Computed values

[r2SCAN] orthorhombic sodium hydroxide, +3% equibiaxial strain in (001) (remark: doubtful): minimum distance from Na to its nearest neighbors = 2.290 Å
[PBE] Na2CuF4 [P21/c]: minimum distance from Na to its nearest neighbors = 2.311 Å, maximum distance from Na to its first-shell neighbors = 2.695 Å
[PBE] rhombohedral Na2TaNbO6 [R3], +1.5% strain along [0001], no Poisson relaxation (remark: doubtful): minimum distance from Na to its nearest neighbors = 2.477 Å
[PBE] monoclinic Na2H2SbCl [Pm]: minimum distance from Na to its nearest neighbors = 2.347 Å, maximum distance from Na to its first-shell neighbors = 3.221 Å
[PBE] monoclinic Na5Sb5P6H2 [Cm]: minimum distance from Na to its nearest neighbors = 2.443 Å, maximum distance from Na to its first-shell neighbors = 3.770 Å
[PBE] rhombohedral NaLiSb2F12 [R-3m], +1.6% equibiaxial strain in (10-10) (remark: doubtful): minimum distance from Na to its nearest neighbors = 2.313 Å
[PBEsol] monoclinic Na3Bi2 [C2/c]: minimum distance from Na to its nearest neighbors = 3.238 Å, maximum distance from Na to its first-shell neighbors = 4.017 Å